{"formula": "MoP₂S₂", "sg": "P6₃/mmc, hexagonal", "xc": "r²SCAN+rVV10", "crystallographic density Dx [g cm⁻³]": 3.84, "energy above the convex hull of competing phases [meV/atom]": 22, "E_coh [eV atom⁻¹]": 4.42}
{"formula": "GeAs₂S₅", "sg": "P1̄, triclinic", "xc": "r²SCAN+rVV10", "E_f [eV atom⁻¹]": -0.2}
{"formula": "BiRuTcO₆", "sg": "P3̄1c, trigonal", "xc": "r2SCAN meta-GGA", "maximum on-site magnetic moment [μB]": 1.46, "μ_0M_s [T]": 0.00, "energy advantage of parallel spin alignment over the best alternative arrangement [meV per magnetic atom]": -180}
{"formula": "Nb4SiC3", "sg": "P63/mmc", "xc": "r2SCAN meta-GGA", "volume [Å3/atom]": 13}
{"formula": "Gd₂CuO₄", "sg": "I4/mmm, tetragonal", "xc": "r²SCAN+U", "remark": "not an altermagnet", "current spin polarization P (maximized over direction) [%]": 0.00, "largest altermagnetic band splitting [eV]": 0.00, "mean altermagnetic band splitting [eV]": 0.000}
{"formula": "LiLaSe₂", "sg": "R3̄m, rhombohedral", "xc": "HSEsol", "computed smallest valence-to-conduction band separation at the same k-point [eV]": 3.11, "computed electronic band gap Eg with SOC included [eV]": 2.20, "crystallographic density Dx [g cm⁻³]": 5.03, "energy above the convex hull of competing phases [meV/atom]": 45}
{"formula": "Au2RuO5", "sg": "Imma", "xc": "r2SCAN meta-GGA", "volume [Å3/atom]": 14}
{"formula": "Ta3O4N", "sg": "P-1", "xc": "r2SCAN meta-GGA", "volume [Å3/atom]": 12}
{"formula": "CsNa₂SbSe₄(101) surface", "sg": "I4̄2m, tetragonal", "xc": "r²SCAN+rVV10", "specific surface energy [J m-2]": 0.3}
{"formula": "Pt₂TeSe₄", "sg": "P31m, trigonal", "xc": "r²SCAN+rVV10", "E_f [eV atom⁻¹]": -0.4}
{"formula": "InZr2SiN5", "sg": "Pbcn", "xc": "r2SCAN meta-GGA", "volume [Å3/atom]": 12}
{"formula": "TaNbOs8", "sg": "C2", "xc": "a learned potential, at 300 K with vibrations, on a structure that the potential relaxed and DFT didn't", "volume at 300 K from a machine-learned potential including vibrational effects [Å3/atom]": 14.72}
{"formula": "Ir4Si3", "sg": "R-3m", "xc": "r2SCAN meta-GGA", "E_f [eV atom⁻¹]": -0.7}
{"formula": "YFeCuGe2", "sg": "P21/m", "xc": "DFT (PBEsol)", "remark": "the magnetic order is undecided", "maximum on-site magnetic moment [μB]": 1.47, "μ_0M_s [T]": 0.00, "abs(P(EF)) [%]": 0.00, "energy advantage of parallel spin alignment over the best alternative arrangement [meV per magnetic atom]": 0.0}
{"formula": "Cs₂SrCdI₆", "sg": "P2₁/c, monoclinic", "xc": "r²SCAN+rVV10", "volume [Å3/atom]": 45}
{"formula": "Cu3AlAs2", "sg": "P-4m2", "xc": "r²SCAN+rVV10", "volume [Å3/atom]": 15}